| Compound | Space group | Case | Theory | Remark | Result |
|---|---|---|---|---|---|
| CrIr(11-20) surface | P-6m2, hexagonal | 12.0 Å thick film | PBEsol | - | work function 4.74 eV |
| AgCu3Al3(11-20) surface | R3m, rhombohedral | 4.1 Å thick film | HSE06 | doubtful: the cells may differ in a second way, such as a distortion that only some of them made, so their differences needn't come from the stated change | work function 4.34 eV |
| VCr5 | Cmmm | neutral Cr vacancy (next to 4 Cr and 4 V), 24-atom cell, V-rich | LAK | doubtful: it includes the strain energy of another functional's geometry | formation enthalpy 3.00 eV |
| TaNi2Al5 | I4/mmm, tetragonal | - | MN15-L | - | electronic DOS in a window of about ±0.4 eV centered on the Fermi energy 0.285 states/eV per atom |
| Na2AlScTe4 | P2/m, monoclinic | - | HSE06 | - | average volume per atom 28.1 Å3/atom |
| Ca5Ag4Zn | P4/mmm, tetragonal | - | PBEsol | - | ΔEf -0.27 eV atom⁻¹ |
| chalcopyrite CuBSe2 | - | Ru replacing Cu (Ru_Cu), 1 of 8 replaced | SevenNet-0+D3(BJ) (machine-learned potential) | - | substitution energy E_sub 1.27 eV |
| Ca4Pt2Pd | R-3m, rhombohedral | - | vdW-DF-C09 | - | electronic DOS in a window of about ±0.4 eV centered on the Fermi energy 0.314 states/eV per atom |